When tetragonal Lu3NiRh2 (space group No. 123) is calculated with r²SCAN, the B0 is 123 GPa.